Calculated properties

At the r2SCAN meta-GGA level, Ag5Cd2O6 in P-31m shows a volume per atom of 14.5 Å3/atom.